Calculated properties

## bare W(110) surface, bis(ethylbenzene)molybdenum adsorbed, 1.13 nm² surface unit cell
r2SCAN+rVV10 results
remark: a lower, reacted state exists; a structure isn't fully relaxed; crowded by its periodic images; the adsorbed molecule has a nearly broken bond
adsorption energy for molecular (undissociated) adsorption, negative if favourable: -4.71 eV